HSE gives O-vacancy defect in an a-Ga-Zn-O film composition of Ga:Zn = 1:1 (atomic) (mean over 14 sites with 2 Ga + 1 Zn around the O site) (remark: a learned potential made the glass; not checked against measurements) a lowest single-hop vacancy migration barrier, charge +2 of 0.83 eV.
DD-PBE0 predicts that F interstitial in amorphous In-Zn-O (In:Zn = 1:1) (mean over sites) (remark: a learned potential made the glass; not checked against measurements; a lower hop is often missed; one hop doesn't show how mobile it is) has a minimum hopping barrier Eb of F in charge state -1 of 0.97 eV.
HSE predicts that oxygen vacancy in amorphous In–Al–Zn–O (In:Al:Zn = 3:1:2) (mean over sites) (remark: a learned potential made the glass; not checked against measurements) has a lowest single-hop vacancy migration barrier, charge +2 of 0.63 eV.
HSE06 (relaxed in HSE06) gives Cl on O's site in amorphous In-Ga-Zn oxide (In:Ga:Zn = 3:2:1) (mean over sites) (remark: a learned potential made the glass; not checked against measurements; a lower hop is often missed; one hop doesn't show how mobile it is; the sites that gave a value needn't be typical) a minimum hopping barrier Eb of Cl in charge state +1 of 1.78 eV.
DD-PBE0 predicts that a-InGaZnO4:F_i (mean over sites) (remark: a learned potential made the glass; not checked against measurements; a lower hop is often missed; one hop doesn't show how mobile it is) has a minimum hopping barrier Eb of F in charge state -1 of 1.09 eV.
r²SCAN predicts that interstitial molecular N2 in amorphous In-Ga-Zn-O with In:Ga:Zn of 5:1:3 (mean over sites beside voids) (remark: a learned potential made the glass; not checked against measurements; a lower hop is often missed; one hop doesn't show how mobile it is) has a minimum Ea for one intersite jump of N2 (q = 0) of 1.40 eV.
HSE predicts that F interstitial in amorphous In-Ga-O (In:Ga = 1:2) (mean over sites) (remark: a learned potential made the glass; not checked against measurements; a lower hop is often missed; one hop doesn't show how mobile it is) has a minimum hopping barrier Eb of F in charge state -1 of 1.08 eV.
HSE gives H interstitial in amorphous Sn-Zn-O (Sn:Zn = 1:1) (mean over 4 sites with 1 Sn around the site) (remark: a learned potential made the glass; not checked against measurements; in r2SCAN it would probably ionise first at some sites) a minimum single-hop migration barrier of H among metal sites, q = -1 of 1.34 eV.
DD-PBE0 predicts that an O vacancy in amorphous In-Ga-Sn oxide (In:Ga:Sn = 4:1:1) (mean over sites) (remark: a learned potential made the glass; not checked against measurements; only 6 of 24 sites gave a value; in r2SCAN it would probably ionise first at most sites; a larger cell would probably lower r2SCAN's barrier at some sites) has a lowest single-hop vacancy migration barrier, charge 0 of 1.73 eV.
DD-PBE0 predicts that F_O in amorphous In-Ga-Zn-O (In:Ga:Zn = 1:4:1) (mean over sites) (remark: a learned potential made the glass; not checked against measurements; a lower hop is often missed; one hop doesn't show how mobile it is) has a minimum hopping barrier Eb of F in charge state +1 of 1.60 eV.
r²SCAN gives H interstitial in amorphous In-Y-O (In:Y = 5:1) (mean over sites) (remark: a learned potential made the glass; not checked against measurements) a lowest single-hop barrier, charge +1, proton hopping to another O of 0.67 eV.
r²SCAN gives H interstitial in amorphous In-Nb-O (In:Nb = 5:1) (mean over sites) (remark: a learned potential made the glass; not checked against measurements) a lowest single-hop barrier, charge +1, proton hopping to another O of 0.66 eV.
HISS gives an O vacancy in amorphous In-Hf-Zn oxide (In:Hf:Zn = 3:1:2) (mean over sites) (remark: a learned potential made the glass; not checked against measurements; in r2SCAN it would probably ionise first at most sites; a larger cell would probably lower r2SCAN's barrier at most sites) a lowest single-hop vacancy migration barrier, charge 0 of 1.50 eV.
r²SCAN gives F interstitial in amorphous In-Ga-O (In:Ga = 1:1) (mean over sites) (remark: a learned potential made the glass; not checked against measurements; a lower hop is often missed; one hop doesn't show how mobile it is) a minimum hopping barrier Eb of F in charge state -1 of 0.99 eV.
HSE06 (relaxed in HSE06) predicts that Cl on O's site in amorphous In-Ga-Zn oxide (In:Ga:Zn = 1:3:2) (mean over sites) (remark: a learned potential made the glass; not checked against measurements; a lower hop is often missed; one hop doesn't show how mobile it is) has a minimum hopping barrier Eb of Cl in charge state +1 of 1.41 eV.
r²SCAN gives an O vacancy holding one H in amorphous In-W oxide (In:W = 14:1) (mean over sites) (remark: a learned potential made the glass; not checked against measurements; only 6 of 12 sites gave a value; in r2SCAN it would probably ionise first at most sites) a minimum barrier for a single hop converting M–H to hydroxyl, q = +1 of 1.35 eV.
HISS gives interstitial H in amorphous In-W-Zn oxide (In:W:Zn = 3:1:2) (mean over sites) (remark: a learned potential made the glass; not checked against measurements; in r2SCAN it would probably ionise first at some sites) a minimum single-hop migration barrier of H among metal sites, q = -1 of 0.96 eV.
HSE predicts that interstitial fluorine in amorphous indium gallium zinc oxide (In:Ga:Zn = 1:1:2) (mean over sites) (remark: a learned potential made the glass; not checked against measurements; a lower hop is often missed; one hop doesn't show how mobile it is) has a minimum hopping barrier Eb of F in charge state -1 of 1.10 eV.
r²SCAN predicts that H interstitial in amorphous In-Hf-O (In:Hf = 5:1) (mean over sites) (remark: a learned potential made the glass; not checked against measurements; in r2SCAN it would probably ionise first at some sites) has a minimum single-hop migration barrier of H among metal sites, q = -1 of 0.88 eV.
DD-PBE0 predicts that O-vacancy defect in an a-In-Sb-O film composition of In:Sb = 5:1 (atomic) (mean over sites) (remark: a learned potential made the glass; not checked against measurements) has a lowest single-hop vacancy migration barrier, charge +2 of 0.56 eV.